Simulation summary

1. α-quartz SiO2, B-vacancy pair (B_Si–V_O), charge 0, spin 1/2, about C1 symmetry, nucleus: O with 2 Si at 1.61 to 1.62 Å, 1.62 Å from the atom with the most spin, the higher in isotropic coupling's size of 2 such: PBEsol on HSE06 geometries ¹⁷O A_iso -93.9 MHz, ¹⁷O dipolar hyperfine coupling T (A∥ = a_iso + 2T) -7.99 MHz, ¹⁷O quadrupole coupling constant -5.22 MHz, local spin population from Voronoi analysis 0.060 electrons
2. monoclinic HfO2 in P21/c, Co on Hf's site, charge 0, spin 5/2, about C1 symmetry, nucleus: O with 1 Co at 2.11 Å and 3 Hf at 2.14 to 2.26 Å, 2.11 Å from the atom with the most spin: DD-PBE0 on HSE06 geometries (remark: a lower, rearranged state exists) ¹⁷O A_iso -8.60 MHz, ¹⁷O dipolar hyperfine coupling T (A∥ = a_iso + 2T) -3.31 MHz, ¹⁷O quadrupole coupling constant -1.57 MHz, local spin population from Voronoi analysis 0.112 electrons
3. α-GaN, interstitial O atom (O_i), charge -1, spin 1/2, about Cs symmetry, nucleus: O with 3 Ga at 1.80 to 2.11 Å, part of the defect, 2.1 Å from the atom with the most spin: r2SCAN on HSE06 geometries (remark: this charge is never the stable one; in a test radical the isotropic part was over 25% off the all-electron value) ¹⁷O A_iso -93.1 MHz, ¹⁷O dipolar hyperfine coupling T (A∥ = a_iso + 2T) -44.6 MHz
4. wurtzite ZnO, substitutional Au on the Zn site (Au_Zn), charge +2, spin 1/2, about Cs symmetry, nucleus: O with 3 Zn at 2.01 to 2.03 Å and 1 Au at 2.31 Å, with the most spin: r2SCAN on HSE06 geometries (remark: in a test radical the isotropic part was over 25% off the all-electron value) ¹⁷O A_iso -69.8 MHz, ¹⁷O dipolar hyperfine coupling T (A∥ = a_iso + 2T) -62.7 MHz
5. theta-Al2O3, O vacancy (V_O), charge -1, spin 1/2, on the O site with 3 Al at a mean 1.79 Å, about Cs symmetry, nucleus: O with 3 Al at 1.75 to 1.90 Å, 1.9 Å from the atom with the most spin, mean of 2 alike: DD-PBE0 on HSE06 geometries ¹⁷O A_iso -39.6 MHz, ¹⁷O dipolar hyperfine coupling T (A∥ = a_iso + 2T) -3.74 MHz, ¹⁷O quadrupole coupling constant 2.75 MHz, local spin population from Voronoi analysis 0.030 electrons
6. ordered Hf0.5Zr0.5O2 in Pc, substitutional Cu on the Hf site (Cu_Hf), polar orthorhombic phase, Hf and Zr in alternate (001) planes, charge -2, spin 1/2, about C1 symmetry, nucleus: O with 1 Cu at 2.11 Å, 2 Zr at 2.13 to 2.23 Å and 1 Hf at 2.21 Å, 2.11 Å from the atom with the most spin: r2SCAN on HSE06 geometries (remark: in a test radical the isotropic part was over 25% off the all-electron value) ¹⁷O A_iso -35.2 MHz, ¹⁷O dipolar hyperfine coupling T (A∥ = a_iso + 2T) -10.6 MHz
7. rutile TiO2 in P4_2/mnm, substitutional Cu on the Ti site (Cu_Ti), charge +2, spin 5/2, about C1 symmetry, nucleus: O with 3 Ti at 1.91 to 2.03 Å, 3.51 Å from the atom with the most spin, mean of 2 alike: DFT-HSE06 (remark: a lower, rearranged state exists) ¹⁷O A_iso -1.07 MHz, ¹⁷O dipolar hyperfine coupling T (A∥ = a_iso + 2T) -0.91 MHz, local spin population from Voronoi analysis 0.030 electrons, s-orbital spin population in the atom's PAW sphere 0.001 electrons, p-orbital spin population in the atom's PAW sphere 0.029 electrons
8. β-Ga2O3 in C2/m, substitutional Co on the Ga site (Co_Ga), charge -1, spin 3/2, on the Ga site with 6 O at a mean 2.00 Å, about Cs symmetry, nucleus: O with 2 Ga at 1.81 Å and 1 Co at 2.00 Å, 2.0 Å from the atom with the most spin: PBEsol on HSE06 geometries ¹⁷O A_iso -21.9 MHz, ¹⁷O dipolar hyperfine coupling T (A∥ = a_iso + 2T) -1.71 MHz, ¹⁷O quadrupole coupling constant 5.62 MHz, local spin population from Voronoi analysis 0.079 electrons
9. tetragonal SrTiO3 in I4/mcm, Cu on Ti's site, charge -1, spin 1, about C1 symmetry, nucleus: O with 2 Ti at 1.95 to 2.00 Å and 2 Sr at 2.68 to 2.69 Å, 5.84 Å from the atom with the most spin, mean of 2 alike: DD-PBE0 on HSE06 geometries (remark: some of the distortion may be the host's own) ¹⁷O A_iso -2.43 MHz, ¹⁷O dipolar hyperfine coupling T (A∥ = a_iso + 2T) -0.99 MHz, ¹⁷O quadrupole coupling constant -1.26 MHz, local spin population from Voronoi analysis 0.011 electrons
10. m-ZrO2, N-H pair (N_O–H_i), charge +1, spin 1/2, on the O site with 3 Zr at a mean 2.09 Å, about C1 symmetry, nucleus: O with 3 Zr at 2.06 to 2.16 Å, 2.64 Å from the atom with the most spin: PBEsol on HSE06 geometries (remark: this charge is never the stable one) ¹⁷O A_iso -16.4 MHz, ¹⁷O dipolar hyperfine coupling T (A∥ = a_iso + 2T) -17.4 MHz, ¹⁷O quadrupole coupling constant -1.60 MHz, local spin population from Voronoi analysis 0.113 electrons
11. ZnGaInO4 in P2/m, Zn vacancy (V_Zn), Ga and Zn ordered in rows, charge -1, spin 1/2, about Cs symmetry, nucleus: O with 3 In at 2.20 to 2.21 Å, with the most spin: DFT-HSE06 (remark: this charge is never the stable one) ¹⁷O A_iso -51.7 MHz, ¹⁷O dipolar hyperfine coupling T (A∥ = a_iso + 2T) -123 MHz, ¹⁷O quadrupole coupling constant -13.6 MHz, ηQ 0.01, local spin population from Voronoi analysis 0.837 electrons, s-orbital spin population in the atom's PAW sphere 0.013 electrons
12. rutile GeO2, substitutional N on the O site (N_O), charge 0, spin 1/2, about C2v symmetry, nucleus: O with 3 Ge at 1.88 to 1.92 Å, 2.69 Å from the atom with the most spin, mean of 4 alike: DD-PBE0 on HSE06 geometries ¹⁷O A_iso -6.57 MHz, ¹⁷O dipolar hyperfine coupling T (A∥ = a_iso + 2T) -3.38 MHz, ¹⁷O quadrupole coupling constant 7.84 MHz, local spin population from Voronoi analysis 0.018 electrons
13. sinoite (Si2N2O), N vacancy (V_N), charge 0, spin 1/2, about C1 symmetry, nucleus: O with 2 Si at 1.62 to 1.63 Å, 1.62 Å from the atom with the most spin: r2SCAN on HSE06 geometries (remark: a lower, rearranged state exists; the state is in doubt; in a test radical the isotropic part was over 25% off the all-electron value) ¹⁷O A_iso -49.2 MHz, ¹⁷O dipolar hyperfine coupling T (A∥ = a_iso + 2T) -10.4 MHz
14. hafnon (HfSiO4), substitutional N on the O site (N_O), charge +2, spin 1/2, about C1 symmetry, nucleus: O with 1 Si at 1.60 Å and 2 Hf at 2.14 to 2.33 Å, 2.48 Å from the atom with the most spin: PBEsol on HSE06 geometries (remark: a lower, rearranged state exists) ¹⁷O A_iso -5.01 MHz, ¹⁷O dipolar hyperfine coupling T (A∥ = a_iso + 2T) -12.3 MHz, ¹⁷O quadrupole coupling constant -2.61 MHz, local spin population from Voronoi analysis 0.075 electrons
15. C-type Y2O3, native O interstitial (O_i), charge -1, spin 1/2, about C1 symmetry, nucleus: O with 4 Y at 2.24 to 2.34 Å and 1 O at 2.29 Å, 2.29 Å from the atom with the most spin: DD-PBE0 on HSE06 geometries (remark: this charge is never the stable one) ¹⁷O A_iso -56.5 MHz, ¹⁷O dipolar hyperfine coupling T (A∥ = a_iso + 2T) -42.0 MHz, ¹⁷O quadrupole coupling constant -3.76 MHz, local spin population from Voronoi analysis 0.255 electrons
16. bixbyite In2O3 in Ia-3, N-H pair (N_O–H_i), charge +1, spin 1/2, about C1 symmetry, nucleus: O with 4 In at 2.15 to 2.23 Å, 2.82 Å from the atom with the most spin: DD-PBE0 on HSE06 geometries (remark: this charge is never the stable one) ¹⁷O A_iso -12.4 MHz, ¹⁷O dipolar hyperfine coupling T (A∥ = a_iso + 2T) -7.71 MHz, ¹⁷O quadrupole coupling constant 1.03 MHz, local spin population from Voronoi analysis 0.043 electrons